{"formula": "monoclinic hafnium(IV) oxide", "case": "Ba–Ba complex (Ba_Hf–Ba_Hf), charge -1, spin 1/2, about C1 symmetry, nucleus: Hf with 7 O at 2.01 to 2.28 Å, 2.01 Å from the atom with the most spin", "xc": "HSE06", "remark": "this charge is never the stable one; the isotropic part lacks core polarization", "Hf-177 isotropic HFCC [MHz]": -26.2, "dipolar ¹⁷⁷Hf hyperfine coupling constant T (A∥ = a_iso + 2T) [MHz]": -0.70}
{"formula": "HfZrO4", "sg": "Pc", "case": "F on O's site next to La on Zr's site, polar orthorhombic phase, Hf and Zr in alternate (001) planes, charge +1, spin 1/2, on the O site with 2 Hf and 1 Zr at a mean 2.11 Å, about C1 symmetry, nucleus: Hf with 7 O at 2.02 to 2.27 Å, 4.02 Å from the atom with the most spin", "xc": "DD-PBE0 on HSE06 geometries", "remark": "a lower, rearranged state exists; the isotropic part lacks core polarization", "Hf-177 isotropic HFCC [MHz]": 14.5, "dipolar ¹⁷⁷Hf hyperfine coupling constant T (A∥ = a_iso + 2T) [MHz]": 5.19}